Calculated properties

r²SCAN+U run on CsMnVF6 [Imma] finished: formation enthalpy = -3.15 eV atom⁻¹